Simulation summary

With r²SCAN+rVV10, we obtain for a Sn atom (in C8H25N4Sn; bonded to 4 N, and to O of the surface) of reacted Sn(NMe2)4 (turned into C8H25N4Sn (with H from the slab, on Ga and O)) on amorphous InGaZnO4 with 6.9 OH per nm² (coverage 0.86 per nm²) (remark: one small patch, and a learned potential made the glass; the surface is metastable, as it has a lower form; other products may be lower) a distance from Sn to its nearest bonded N neighbour of 2.03 Å, a length of the longest tin–nitrogen bond of 2.22 Å, an adsorbate–substrate bond distance d(Sn–O) of 2.10 Å and a height z (z = 0 at the top heavy atom of the adsorbate-free surface) of 1.2 Å.

Calculations on a Sn atom (bonded to 4 N, and to 2 O of the surface) of intact adsorbed Sn(NMe2)4 on Mo(110) surface with a 1/2 ML (2×1) oxygen overlayer in threefold sites (surface concentration Γ = 0.89 nm⁻²) with r²SCAN+rVV10 yield a distance from Sn to its nearest bonded N neighbour of 2.05 Å, a length of the longest tin–nitrogen bond of 2.27 Å, a closest Sn–O contact distance to the surface of 2.25 Å, a max. Sn-O bond length (adsorbate-substrate) of 2.34 Å and a height z (z = 0 at the top heavy atom of the adsorbate-free surface) of 1.9 Å.

Calculations on a Sn atom (bonded to 3 N and C) of gaseous (tert-butyl)tris(dimethylamido)tin (Sn(tBu)(NMe2)3) (one molecule in free space) with r²SCAN+rVV10 yield a distance from Sn to its nearest bonded N neighbour of 2.03 Å, a length of the longest tin–nitrogen bond of 2.04 Å and a bond length d(Sn-C) of 2.19 Å.